Calculated properties

Compound; Space group; System; Theory; Remark; Result
Ti₃Mo₃Ge₂Si; P-62m; (10-10) face, slab thickness = 12.0 Å; optPBE-vdW; -; D(E) averaged from about 0.2 eV below to about 0.2 eV above EF 0.822 states/eV per atom
ScIn₂Se₄; R-3m; freestanding sheet, 2-layer slab; rev-vdW-DF2; -; D(E) averaged from about 0.2 eV below to about 0.2 eV above EF 0.564 states/eV per atom
Pt₂Cu; R-3m; (0001) face, slab thickness = 13.2 Å; BEEF-vdW; -; D(E) averaged from about 0.2 eV below to about 0.2 eV above EF 0.986 states/eV per atom
Zr₃S; I-4; (110) face, slab thickness = 15.2 Å; hybrid DFT (HSE06); -; D(E) averaged from about 0.2 eV below to about 0.2 eV above EF 0.619 states/eV per atom
YRh2B2C; -; (100) film, about 8 Å thick, with Pd for the outermost Rh; hybrid DFT (HSE06); doubtful; D(E) averaged from about 0.2 eV below to about 0.2 eV above EF 0.214 states/eV per atom
ScNiSn; F-43m; (110) surface, 6.5 Å film; mBEEF; -; D(E) averaged from about 0.2 eV below to about 0.2 eV above EF 0.932 states/eV per atom
Mg₆Pt₅Ag; P2/m; (001) face, slab thickness = 6.8 Å; BLYP; doubtful; D(E) averaged from about 0.2 eV below to about 0.2 eV above EF 0.291 states/eV per atom
NbPd₂; I4/mmm; (100) face, slab thickness = 10.0 Å; DFT (LDA); -; D(E) averaged from about 0.2 eV below to about 0.2 eV above EF 1.212 states/eV per atom
4H-Ag; -; -; SCC-DFTB (tight binding); -; "D(E) averaged from about 0.2 eV below to about 0.2 eV above EF 0.347 states/eV per atom; Fermi-surface average of vF 11.31 10⁵ m/s"
Rh2ZnGe; Fm-3m; (110) surface, 4.2 Å film; optB88-vdW; -; D(E) averaged from about 0.2 eV below to about 0.2 eV above EF 0.553 states/eV per atom
ZrTiN₂; C2/m; (010) face, slab thickness = 6.2 Å; DFT-PBEsol; -; D(E) averaged from about 0.2 eV below to about 0.2 eV above EF 0.471 states/eV per atom
MoPt₃Cu₂; P4/mmm; (101) face, slab thickness = 5.3 Å; r2SCAN+SOC; -; D(E) averaged from about 0.2 eV below to about 0.2 eV above EF 0.710 states/eV per atom
Sc₂Cu₂In; P4/mbm; (100) face, slab thickness = 14.3 Å; optB86b-vdW; -; D(E) averaged from about 0.2 eV below to about 0.2 eV above EF 0.897 states/eV per atom
TaSiP; -; (100) film, about 8 Å thick (on the ordered crystal's own axes), with V for the outermost Ta; mBEEF; -; "D(E) averaged from about 0.2 eV below to about 0.2 eV above EF 0.363 states/eV per atom; spin polarization P close to the Fermi level -19.79 %; largest single-site spin moment (m_max) 1.200 μB"
Pt2Au3; R-3m; (10-11) surface, 9.8 Å film; DFT-PBEsol; -; D(E) averaged from about 0.2 eV below to about 0.2 eV above EF 0.687 states/eV per atom
Ir₂Si; Pnma; (100) face, slab thickness = 7.9 Å; r2SCAN+SOC; -; D(E) averaged from about 0.2 eV below to about 0.2 eV above EF 0.711 states/eV per atom
Sr3Cu2Ge3; Cmcm; (010) surface, 11.4 Å film; DFT (r2SCAN); -; D(E) averaged from about 0.2 eV below to about 0.2 eV above EF 0.691 states/eV per atom
CaSc4Zn5; P4/mmm; -; HISS; -; D(E) averaged from about 0.2 eV below to about 0.2 eV above EF 0.458 states/eV per atom
Ru₃Ga₂Al; Cmmm; -; r2SCAN+SOC; -; D(E) averaged from about 0.2 eV below to about 0.2 eV above EF 0.810 states/eV per atom
rock-salt SnAs; Fm-3m; -; DFT (LDA); -; "D(E) averaged from about 0.2 eV below to about 0.2 eV above EF 0.327 states/eV per atom; Fermi-surface average of vF 14.61 10⁵ m/s"
NbZnGa; P4/nmm; (001) face, slab thickness = 13.6 Å; r2SCAN+SOC; -; D(E) averaged from about 0.2 eV below to about 0.2 eV above EF 0.465 states/eV per atom
CeHg; Pm-3m; -; hybrid DFT (HSE06); -; "D(E) averaged from about 0.2 eV below to about 0.2 eV above EF 0.709 states/eV per atom; spin polarization P close to the Fermi level 32.13 %; largest single-site spin moment (m_max) 1.271 μB"
NbCoP; P-62m; (10-10) face, slab thickness = 20.8 Å; DFT (r2SCAN); -; D(E) averaged from about 0.2 eV below to about 0.2 eV above EF 0.902 states/eV per atom
Pd₄Ge; Cmmm; (100) face, slab thickness = 6.0 Å; mBEEF; doubtful; D(E) averaged from about 0.2 eV below to about 0.2 eV above EF 0.505 states/eV per atom